Computed values

AlGeO<sub>2</sub> (#166) was studied in r2SCAN, where its bulk modulus equals 163 GPa. Within r2SCAN+rVV10, sodium diselenide (#194) is found to have a bulk modulus of 27 GPa. Within r2SCAN, SrP<sub>2</sub> (#14) is found to have a bulk modulus of 42 GPa. Within r2SCAN, HoIn3 (Pm-3m) is found to have a bulk modulus of 63 GPa.